| formula | system | theory | remark | result |
|---|---|---|---|---|
| bare α-Al2O3(0001) | ordered monolayer of the alcohol C12H26O (R-OH → RO* + H*, R = dodecyl, H* on a surface anion), 3.41 molecules per nm², 2 per cell | rev-vdW-DF2 | this kind of calculation missed its lab check; such changes were mostly too negative | coating-induced vacuum level shift without band bending 1.02 eV |
| bare monoclinic HfO2(-111) | ordered monolayer of the thiol C12H10S (R-SH → RS* + H*, R = biphenyl-4-yl, H* on a surface anion), 4.58 molecules per nm², 2 per cell | r²SCAN+rVV10 on rev-vdW-DF2 geometries | this kind of calculation missed its lab check; such changes were mostly too negative; protons moved, so the layer isn't quite the equation's product | coating-induced vacuum level shift without band bending -1.17 eV |
| bare Cu(111) | ordered monolayer of the phosphonic acid C4H11O3P (R-PO(OH)2 → RPO3* + H2, R = butyl), 4.55 molecules per nm², 1 per cell | rev-vdW-DF2 | this kind of calculation missed its lab check; such changes were mostly too negative | work function difference (coated minus uncoated) -1.17 eV |
| TiO2 (anatase, (101) surface, no adsorbates) | ordered monolayer of the alcohol C8H18O (R-OH → RO* + H*, R = octyl, H* on a surface anion), coverage 2.58 molecules nm⁻², 1 per surface cell | rev-vdW-DF2 | this kind of calculation missed its lab check; such changes were mostly too negative; protons moved, so the layer isn't quite the equation's product | coating-induced vacuum level shift without band bending -1.34 eV |
| clean molybdenum (110) surface | ordered monolayer of the phosphonic acid C6H6F9O3P (R-PO(OH)2 → RPO3H* + ½ H2, R = 1H,1H,2H,2H-perfluorohexyl), coverage 2.86 molecules nm⁻², 1 per surface cell | BEEF-vdW on rev-vdW-DF2 geometries | this kind of calculation missed its lab check; such changes were mostly too negative | work function difference (coated minus uncoated) -0.66 eV |
| clean tungsten (110) surface | ordered monolayer of the phosphonic acid C10H6F17O3P (R-PO(OH)2 → RPO3* + H2, R = 1H,1H,2H,2H-perfluorodecyl), coverage 3.54 molecules nm⁻², 1 per surface cell | rev-vdW-DF2 | this kind of calculation missed its lab check; such changes were mostly too negative | work function difference (coated minus uncoated) 0.26 eV |
| clean ruthenium (0001) surface | ordered monolayer of the carboxylic acid C9H18O2 (R-COOH → RCOO* + ½ H2, R = octyl), coverage 5.29 molecules nm⁻², 1 per surface cell | BEEF-vdW on rev-vdW-DF2 geometries | this kind of calculation missed its lab check; such changes were mostly too negative | work function difference (coated minus uncoated) -1.64 eV |